## AlRhO3 (P63/mmc), temperature: 300, grain: 20
DFT (r2SCAN) results
largest eigenvalue of κ_lat (r2SCAN, phonon BTE, T = 300 K): 102.85 W/(m·K)
300 K lattice thermal conductivity (LTC) in the lowest-κ direction from r2SCAN Boltzmann transport calculations: 50.10 W/(m·K)
anisotropy factor κ_lat(max)/κ_lat(min) at T = 300 K from the BTE with the r2SCAN meta-GGA: 2.05
isotopically pure average lattice thermal conductivity at 300 K (r2SCAN, BTE): 85.36 W/(m·K)
average frequency-normalised phonon linewidth at 300 K (Boltzmann transport, r2SCAN): 0.5 %
fraction of the phonon thermal conductivity carried by interband tunneling at 300 K (r2SCAN BTE): 0.0 %